Calculated properties

- aqueous-phase hydrolysis of the Si-O linkage by H3O⁺ in the Si(OSiH3)2(OH)-OSiH3 cluster representing SiO2, 3 further explicit waters, etchant at 1 mol/L, associative path: r2SCAN-D4/SMD//B3LYP-D4 (remark: this method missed its lab check; in ωB97M-V/SMD it lies below a neighboring minimum, so is no barrier from that side; probably too high, as the hydronium must stay beside the bond) TS2 free energy referenced to the free reactants (H-transfer step, T = 25 °C) 80.5 kJ/mol
- Ca/Hf co-doped rocksalt GaN with 8.33% Ca and 8.33% Hf on the cation sites, stress-free, one quasi-random Ga40Ca4Hf4N48 cell: r2SCAN+rVV10 Ga effective coordination number 5.6, mean bond length of gallium atoms 2.114 angstrom, Hf effective coordination number 5.9, mean bond length of hafnium atoms 2.174 angstrom, Ca effective coordination number 5.9, mean bond length of calcium atoms 2.322 angstrom
- V_O with NH added, near the amorphous Al2O3/amorphous InGa3Zn2O8 interface, 0.3 Å into the amorphous InGa3Zn2O8 from interface 1: HISS (remark: one site in one model; the passivant doesn't stay bonded at the defect; the same calculation in HSE06 missed its lab check) (+2/+1) charge transition level above the a-InGa3Zn2O8 VBM 1.25 eV, (+1/0) charge transition level above the a-InGa3Zn2O8 VBM 1.60 eV
- reaction Al(CH3CH(CH2)CH3)Cl* → Al(CH3CH(CH2)CH3)* + Cl* on Al-terminated θ-CuAl2(001): harmonic transition-state theory on RPBE//rev-vdW-DF2 log10(k1/s⁻¹), forward step, T = 200 °C 9.0, log10(k1/s⁻¹), forward step, T = 300 °C 9.7, log10(k1/s⁻¹), forward step, T = 400 °C 10.2, log10 of the reverse rate coefficient in s⁻¹ per surface site at 300 °C, for unit coverages of the reacting species 10.1
- a-Al2O3/a-SiO2 interface with a nearby oxygen vacancy, 1.2 Å into the amorphous Al2O3 from interface 1, at a site bonded to 3 Al: hybrid DFT (HSE06) (remark: one site in one model; shallow levels aren't counted; a nearby site is lower; a lower state of another sort isn't counted; includes a wider rearrangement of the stack; a lower structure may be missing) preferred charge state for a Fermi level at the valence band top of amorphous Al2O3 2 e, q at EF = E_CBM of amorphous Al2O3 0.00 e
- CHCCHC adsorbed on Ru(10-11): optB88-vdW//rev-vdW-DF2 (remark: the same calculation in rev-vdW-DF2 missed its lab check) ΔEf [CH4(g)/H2(g) reference] 3.48 eV
- gaseous SiH2I, name: iodosilyl radical: ωB97M-V//ωB97X-D3(BJ) (remark: not checked against measurements) first vertical ionization energy 8.35 eV, EA (vertical) 1.47 eV, AEA 2.26 eV, anion vertical detachment energy 2.80 eV
- Li2CdPb in F-43m, r2SCAN structure: LAK + Boltzmann transport with a constant relaxation time (remark: the same calculation in r2SCAN missed its lab check on Hall coefficients for a constant mean free path; the lattice has imaginary phonons at 295 K in one or more functionals) low-field ordinary Hall constant at 295 K (positive if hole-like) 6.57 ×10⁻¹⁰ m³/C
- an isolated pair of neutral K and Se atoms, lowest electronic state found, classical scattering by the repulsive part of the potential, by centre-of-mass energy: scalar-relativistic PBE0 (remark: not checked against measurements) momentum transfer cross-section σmt at a collision energy of 100 eV 4.02 Å², momentum transfer cross-section σmt at a collision energy of 300 eV 2.36 Å², momentum transfer cross-section σmt at a collision energy of 1000 eV 1.14 Å², momentum transfer cross-section σmt at a collision energy of 3000 eV 0.554 Å²
- β-Si3N4(10-10) with surface group densities of 4.5 nm⁻² for NH2 and 4.5 nm⁻² for NH, etch step (*N)3Si(NH2) + HF(g) → (*N)2SiF(NH2) + *NH (HF breaking the Si-N back bond, with a neighbouring group of the surface as the proton's relay), 1.32 nm² cell: transition-state theory on RPBE//r2SCAN+rVV10 (remark: r2SCAN+rVV10 missed its lab check on barriers) log₁₀[r(1 Torr, 250 °C)/s⁻¹] for reaction from the gas phase (r per free site) -10.1, log₁₀[r(1 Torr, 600 °C)/s⁻¹] for reaction from the gas phase (r per free site) -4.9, base-10 logarithm of the first-order rate constant in s⁻¹ for reaction of the adsorbed reactant at 25 °C -18.1, base-10 logarithm of the first-order rate constant in s⁻¹ for reaction of the adsorbed reactant at 250 °C -4.8, base-10 logarithm of the first-order rate constant in s⁻¹ for reaction of the adsorbed reactant at 600 °C 2.2
- Sc- and F-doped o-Hf0.5Zr0.5O2 (Pca2₁), Sc on 6.25% of cation sites and F on 3.12% of anion sites, stress-free, one quasi-random Hf15Zr15Sc2O62F2 cell, uniform polarization reversal with the polar and spacer layers swapping roles: DFT (LDA) (remark: not checked against measurements) energy offset of the reversed-polarization state from the starting state, without dopant migration 36.3 meV per formula unit, spontaneous polarization Ps (half the switched charge along c) 54.5 μC/cm²
- the reaction Al(CH3)Cl* → AlCl* + CH3* on Cu(111): harmonic transition-state theory on RPBE//rev-vdW-DF2 log10(k1/s⁻¹), forward step, T = 200 °C 2.9, log10(k1/s⁻¹), forward step, T = 300 °C 4.5, log10(k1/s⁻¹), forward step, T = 400 °C 5.6, log10 of the reverse rate coefficient in s⁻¹ per surface site at 300 °C, for unit coverages of the reacting species 10.4
- the gas-phase ligand exchange Cu(acac)2 + SiH2Cl2 → Cu(acac)Cl + SiH2ClOC(CH3)(CHC(CH3)(O)), acac: acetylacetonate: PBE0-D3(BJ)//ωB97X-D3(BJ) (remark: not checked against measurements) H(TS) − H(separated reactants) at 298 K on the doublet (S = 1/2) surface 49.6 kJ/mol
- the gas-phase dissociation SiHFCl → SiFCl + H: B2GP-PLYP-D3(BJ)//ωB97X-D3(BJ) (remark: not checked against measurements) D_0 1.88 eV
- amorphous In2O3, O atom (neighbours In at 2.06 Å (which has 4 O), In at 2.21 Å (4 O), In at 2.24 Å (5 O); 2.84 Å from the defect) at an O vacancy (charge 0; the missing O was bonded to 3 In; nearest metals In at 1.7 Å, In at 2.0 Å, In at 2.6 Å, In at 3.8 Å and In at 3.8 Å), 1 eV broadening, energy scale calibrated to ZnO's measured peak: r2SCAN with a full core hole (remark: such values missed their lab check; a learned potential made the glass; it may ionize in a larger cell) energy position of peak 5 of 6 in the O K-edge X-ray absorption near-edge structure 542.5 eV, energy position of peak 6 of 6 in the O K-edge X-ray absorption near-edge structure 546.8 eV
- reactant complex of the gas-phase reaction HfCpCl3 + SiH3NHSiH3 → Hf(N(SiH3)2)Cl3 + CpH, singlet; second reactant: a molecular model of an imide bridge; surface modeled: silicon nitride: ωB97M-V//ωB97X-D3(BJ) (remark: not checked against measurements) enthalpy at 298 K with respect to the infinitely separated reactants -36.0 kJ/mol